TiSnSi2O8 (space group Pm) by HSE06 (remark: doubtful: it includes the strain energy of another functional's geometry) → formation energy referenced to the Pmn21 phases of SnSiO$_{4}$ and TiSiO$_{4}$ 7.616 meV per atom